Calculated properties

a Ge vacancy near the interface of pseudomorphic Si0.5Ge0.5 on Si(001), 3.5 Å into the Si0.5Ge0.5 from interface 1 by TASK (remark: one site in one model; shallow levels aren't counted; a nearby site is lower; a lower state of another sort isn't counted) -> stable charge state at the VBM of Si0.5Ge0.5 0.00 e, thermodynamically stable charge state at E_F = E_CBM in Si0.5Ge0.5 -2 e